Computed values

| Crystal | Space group | System | Method | Remark | Result |
|---|---|---|---|---|---|
| Pb₂SSe(11-20) | R-3m | 8.5 Å film | rev-vdW-DF2 | doubtful: it includes the strain energy of another functional's geometry | surface energy γ 0.47 J m-2 |
| MnCo | P4/mmm | - | MEAM (force field) | doubtful: the cell and its end members may not have kept one structure | ΔH_mix from the Fm-3m end members Mn and Co -95.20 meV per atom |
| HfZr₂CN₂ | Immm | neutral carbon-site vacancy, 30-atom cell, from the pure elements | DFT (PBE) | - | defect formation energy 1.74 eV |
| α-Ge(001) | - | 5.7 Å film, hydrogen-capped | DFT-LDA | - | valence band maximum below the vacuum level 4.90 eV |
| Zn₃SeTe₂(11-20) | P3m1 | 4.3 Å film | PET-OMAD-S (machine-learned potential) | - | surface energy γ 0.26 J m-2 |
| Ta2TiC3 | Immm | neutral Ti-on-Ta antisite, 30-atom cell | r2SCAN meta-GGA | - | density of states within about 0.4 eV of the Fermi energy 0.287 states/eV per atom |
| Ti₄IrNi₃Si₄ | Pm | neutral antisite iridium on the nickel sublattice (site 3 of 3), 24-atom cell, from the pure elements | DFT (PBEsol) | - | defect formation energy -0.22 eV |
| Sc₂InAl₃Mg₃O₁₂ | Cm | - | r2SCAN meta-GGA | doubtful | directionally averaged hole effective mass (harmonic mean) 2.378 m0 |
| GaAlBi₂(11-20) | P3m1 | 8.9 Å film | DFT (PBEsol) | - | surface energy γ 0.39 J m-2 |
| Ca₂Au₂Pb | P4/mbm | - | revPBE | doubtful | density of states within about 0.2 eV of the Fermi energy 0.394 states/eV per atom |
| MgCd₃Zn₂S₆ | P3m1 | indium substituting for zinc (site 2 of 2), 1 in 6 | DFT (PBEsol) | doubtful: the moment doesn't fit the electron count, so bands are partly filled on this k-mesh | net spin magnetization integrated over the cell 0.775 Bohr magnetons; maximum site-projected spin moment 0.136 Bohr magnetons |
| Ti2TaNbRu4 | P4/mmm | - | PET-MAD-S 1.6 (machine-learned potential) | - | formation energy per atom -0.59 eV atom⁻¹ |
| Ta₃TiC₄ | C2/m | sulfur substituting for carbon (next to 5 Ta and 1 Ti), 6.25% S | DFT (PBEsol) | - | density of states within about 0.4 eV of the Fermi energy 0.315 states/eV per atom |
| Zn₃S₂Se | P3m1 | - | DFT (PBEsol) | - | atomic volume 20.2 Å³ per atom |
| Sr₂HfZrO₆ | I4/m | - | SevenNet-l3i5+D3(BJ) (machine-learned potential) | - | atomic volume 13.9 Å³ per atom |
| In₃NAs₂ | P3m1 | - | DFT (PBEsol) | - | density of states within about 0.4 eV of the Fermi energy 0.131 states/eV per atom |
| Al2InGa3Sb6 | Cm | (010) surface, 13.1 Å film | DFT (PBEsol) | - | computed E_g 0.53 eV |
| Cu₃BiS₃ | P2₁2₁2₁ | selenium substituting for sulfur (site 2 of 3), 1 in 12 | DFT (PBE) | - | substitution energy E_sub 0.14 eV |
| GeSnO₄ | Cmmm | nitrogen substituting for oxygen (next to 2 Ge and 1 Sn), 1 in 16 | DFT (PBEsol) | - | net spin magnetization integrated over the cell 1 Bohr magnetons |
| CdPbSnS₃ | Pm | - | PET-MAD-S 1.6 (machine-learned potential) | - | formation energy per atom -0.60 eV atom⁻¹ |
| CSi₃ | P-4m2 | cobalt substituting for silicon (next to 4 Si), 1 in 24 | vdW-DF-cx | - | density of states within about 0.4 eV of the Fermi energy 0.222 states/eV per atom |
| CrPS4 | C2/m | sheet, 1 layer | DFT-LDA | - | E_vac − E_CBM 5.05 eV |
| BaSrIn₂O₅ | Cc | - | DFT (PBE) | - | length of lattice vector a 17.36 Å; b-axis lattice constant 6.175 Å; cell length c 5.979 Å |
| L12 LaSn₃ | - | neutral native lanthanum interstitial, 32-atom cell, La-rich | DFT-LDA | doubtful: it includes the strain energy of another functional's geometry | defect formation energy 0.01 eV |